Calculated properties

CaWN$_3$ [C2/m]
functional: r2SCAN
mean electron effective mass: 0.87 m_e

Y$_6$RhZn [I4/mmm]
functional: r2SCAN
shear modulus: 27.5 GPa
Young's modulus: 70.4 GPa
Poisson ratio: 0.28
density: 5.29 g/cm³
hydrostatic bulk modulus: 53.8 GPa
universal anisotropy index: 0.31

Y$_2$MgZn$_3$ [P$\bar{3}$m1]
functional: r2SCAN
mean Bader charge (Y): 1.47 e
mean Bader charge (Mg): 1.48 e
mean Bader charge (Zn): -1.47 e

NaPb$_2$IO$_6$ [P2$_1$/c]
functional: r2SCAN
electron mass (along b): 1.3 m_e
electron mass (at 9° from the normal to the ab plane): 1.8 m_e
electron mass (at 9° from a): 5.1 m_e

TiSbTe$_4$ [C2/m]
functional: r2SCAN+rVV10
colour CIELAB (L*): 71
colour CIELAB (a*): 1
colour CIELAB (b*): -6
colour CIELAB (C*): 6

Ag2Au9Ga [P4/mmm]
functional: r2SCAN
electrons per atom (filled shells, Ag 4d): 9.9
band centre from the Fermi level (filled shells, Ag 4d): -4.58 eV
electrons per atom (filled shells, Au 5d): 9.7
band centre from the Fermi level (filled shells, Au 5d): -4.51 eV
electrons per atom (filled shells, Ga 4s): 1.5
band centre from the Fermi level (filled shells, Ga 4s): -6.50 eV

Ba$_2$YF$_7$ [Pnma]
functional: r2SCAN
nearest neighbours (Y–F): 2.14 Å
nearest neighbours (Ba–F): 2.56 Å

Sr$_2$CoO$_3$Cl [P2$_1$/m]
functional: r2SCAN+U
field gradient Vzz (Co): 19.2 ×10²¹ V/m²
field gradient's asymmetry (Co): 0.04
quadrupole coupling size (Co): 195 MHz
highest NQR line (Co): 41.9 MHz
field gradient Vzz (Cl): -0.54 ×10²¹ V/m²
field gradient's asymmetry (Cl): 0.24

MnAgGa$_2$ [P4/mmm]
functional: r2SCAN
nearest neighbours (Mn–Ga): 2.67 Å
nearest neighbours (Ag–Ag): 2.82 Å

ErMn$_{12}$ [I$\bar{4}$m2]
functional: r2SCAN
interband ε2 (3 eV): 15
interband ε2 (5 eV): 8.3

Fe$_3$Rh$_3$Pt$_2$ [Pmmm]
functional: r2SCAN
log moment slope with log volume: 0.55
hydrostatic bulk modulus: 227 GPa

SrPtN [P4/mmm]
functional: r2SCAN
volume: 19.0 Å³/atom

TiV$_2$Pt [P4$_2$/mmc]
functional: r2SCAN
mean Bader charge (Ti): 1.09 e
mean Bader charge (V): 0.68 e
mean Bader charge (Pt): -2.44 e

Y2Ir4InSn3 [P-4m2]
functional: r2SCAN
unscreened plasma energy of free electrons: 3.77 eV
least unscreened plasma energy over polarisations: 2.98 eV
lowest plasmon: 13.92 eV
sunlight absorbed by an opaque piece: 45 %
daylight through a 10 nm film: 28 %
width of hyperbolic range: 0.00 eV

La$_2$Rh$_2$Sn [Immm]
functional: r2SCAN
states at the Fermi level: 0.82 per eV per atom

Rb2MnF6 [P63mc]
functional: r2SCAN+U
Curie Weiss temperature: -0.072 K